Compound; Space group; Functional; Remark; Enthalpy of formation [eV per atom]
Ru4RhAl5; P4/mmm; DFT (r2SCAN); -; -0.82
Mg2LaSi2; P4/mmm; DFT (r2SCAN); -; -0.53
Sr4SeSBr4; C2/m; rVV10; -; -2.32
Li2PdSb; F-43m; hybrid DFT (HSE06); -; -0.78
Ba2Ni3Ga; Pmm2; PET-OMat-S (machine-learned potential); -; -0.06
MgSiS3; R-3; DFT (PBEsol); -; -0.91
MgAg2HfTe4; I-42m; DFT (r2SCAN); -; -0.56
BaSrAuAs; F-43m; PBEsol+D3(BJ); -; -1.03
BaNiZn; P-6m2; DFT (PBEsol); -; -0.06
Ti2PtAl3; P3m1; vdW-DF-cx; doubtful: it includes the strain energy of another functional's geometry; -0.32
Cs2K2Cd4AsP3; Cm; vdW-DF2; doubtful: it includes the strain energy of another functional's geometry; -0.49
Sn2C3Si3; Cmm2; DFT-LDA; doubtful: it includes the strain energy of another functional's geometry; 0.63